DFT results

| formula | functional | remark | result |
|---|---|---|---|
| interface between ZrTe3 and 3C-SiC (100) | r²SCAN | - | specific interfacial energy 1.41 J m⁻² |
| monolayer SnO on Ti3C2Cl2 | r2SCAN+rVV10 with HSE06 band edges | this method failed a lab check: a barrier's change between two contacts, against spectra | Schottky barrier height for electrons 2.397 eV; Schottky barrier height for holes 1.592 eV |